Computed values

At the HSE06 level, Ca3CdO4 (Cmmm) shows a theoretical bandgap energy of 4.25 eV.
According to r2SCAN+rVV10, AgNiVO4 (R-3) has a net magnetization of 0.00 μB per atom.
According to PBEsol, TlSr2NbO6 (P21/c) has an incompressibility of 139 GPa.
According to PBEsol, Cu4CaP2 (P4_2/mnm) has a modulus of elasticity in shear of 63 GPa and an elastic modulus (E) of 161 GPa.
At the r2SCAN level, CuTl2Pb2 (P4bm) shows an incompressibility of 41 GPa.
According to r2SCAN+rVV10, PaOI3 (001) (Pnma) has a γ_surf of 0.11 J m⁻².
At the r2SCAN level, PbMg4Zn14Sn3Te2O32 (C2) shows a V/N of 11.4 Å3/atom.
At the r2SCAN level, Au2Zr2C (P-3m1) shows an incompressibility of 141 GPa.
According to PBEsol, PbGa3CdNi4 (P4/nmm) has a V/N of 14.4 Å3/atom.
According to r2SCAN+U, MnVO4 (Cmcm) has a largest atom-resolved magnetic moment of 3.37 μB, a net magnetization of 0.00 T and an energy advantage of parallel spin alignment over the best alternative arrangement of -41 meV per magnetic atom.
According to r2SCAN, Cd3Pt5 (Pmmm) has a formation enthalpy of -0.31 eV/atom.
At the r2SCAN+rVV10 level, La5Ge3 (P6_3/mcm) (remark: the magnetic order is undecided) shows a largest atom-resolved magnetic moment of 0.15 μB, a net magnetization of 0.07 T and an abs((N_↑ − N_↓)/(N_↑ + N_↓)) at E_F of 28 %.
At the r2SCAN level, Ni16Fe7B6 (F-43m) shows a largest atom-resolved magnetic moment of 3.34 μB, a net magnetization of 1.01 T, an abs((N_↑ − N_↓)/(N_↑ + N_↓)) at E_F of 49 % and an energy advantage of parallel spin alignment over the best alternative arrangement of 41.8 meV per magnetic atom.
According to r2SCAN, NiZr3 (100) (Pnma) (NSP calculation) has an electron work function of 3.52 eV.
According to r2SCAN, Zn3HgSi4As8 (110) (P222_1) has a valence band maximum below the vacuum level of 5.23 eV.
According to r2SCAN, CsSc3Zr2N6 (P63/mmc) has a V/N of 13.5 Å3/atom.
According to r2SCAN, quasi-harmonic to first order, BiNi11Zr36N12 (Pmm2) has an α_V/3 at 300 K (r2SCAN) of 7.3 ppm/K, a mean linear CTE (300–1000 K, r2SCAN) of 8.0 ppm/K, a thermodynamic Gruneisen parameter γ_th at T = 300 K from the r2SCAN meta-GGA of 1.52 and an α_V B_T (300 K, r²SCAN) of 3.47 MPa/K.
According to r2SCAN, Mn2YSi2 (I4/mmm) has an incompressibility of 128 GPa.
According to r2SCAN+rVV10, KSi3P3 (Pbam) has a formation enthalpy of -0.38 eV/atom.
According to r2SCAN+rVV10, the (02-21) surface of Pt5Ge (P-3m1) has a γ_surf of 1.83 J m⁻².
At the r2SCAN+rVV10 level, In2NaSbN4 (Pmn2_1) shows a ρ of 5.81 g cm⁻³, an energy above the convex hull of competing phases of 155 meV per atom and a cohesion energy of 3.61 eV/atom.
At the r2SCAN+rVV10 level, Tl2Ge3S4 (P-3m1) shows a V/N of 22.6 Å3/atom.
According to r2SCAN, PaGdO4 (R-3m) has a ρ of 9.43 g cm⁻³, an energy above the convex hull of competing phases of -176 meV per atom and a cohesion energy of 7.60 eV/atom.
At the r2SCAN level, potassium ditungstate (011) (Cmce) (remark: perhaps lowered by a distortion) shows a γ_surf of 0.39 J m⁻².
At the r2SCAN level, Pd6Mg2B (Fm-3m) shows a formation enthalpy of -0.60 eV/atom.
At the r2SCAN+U level, cavoite (V3CaO7) shows a modulus of elasticity in shear of 39 GPa and an elastic modulus (E) of 96 GPa.
According to r2SCAN, K6Rb6Cs2Si4Te3F24 (I-4m2) has a V/N of 22.4 Å3/atom.
According to r2SCAN+D4, Bi2Au5Sb4 (0001) (P-3m1) has a γ_surf of 0.46 J m⁻².
According to PBEsol, Al6Zn12Ag17Cu (Pm) has a ρ of 8.59 g cm⁻³, an energy above the convex hull of competing phases of 18 meV per atom and a density of states at the Fermi level of 0.24 per eV per atom.
According to r2SCAN+rVV10, Tm5RbS8 (C2/m) has a modulus of elasticity in shear of 26 GPa and an elastic modulus (E) of 65 GPa.
According to r2SCAN+rVV10, Al3SbTe6 (11-20) (P-31c) has a valence band maximum below the vacuum level of 5.55 eV.
According to an estimate of Ce³⁺'s light (r2SCAN+U ΔSCF and a learned potential's force constants), calcio-olivine (C2S) has a Ce(III) luminescence Stokes shift (est.) of 0.45 eV and an estimated FWHM of each of the two Ce³⁺ emission bands at 300 K of 280 meV.